Calculations on orthorhombic LaInO3 (Pnma) with an optimally tuned hybrid (PBE-based) yield a tuned share of exact exchange at short range of 22.4 % and a spread of the Wannier function that it's tuned on of 1.41 Å².